ZrTl2F6 in P-3m1, trigonal, gap: HSE06, wavelength: 180, thickness: 500 by an independent-particle absorption spectrum (r²SCAN+rVV10, shifted to HSE06's gap) => theoretical energy of the absorption threshold above the fundamental gap 0.26 eV, variation of the optical absorption onset with polarisation 0.20 eV, α(180 nm) 67.01 per μm, maximum theoretical power conversion efficiency (PCE) of a solar absorber layer 500 nm thick 0.0 %, RI at 180 nm 2.42, Δn(180 nm) 0.087